CuSnAsS4 in Imma by DFT-r2SCAN -> E$_{form}$ -0.3 eV atom⁻¹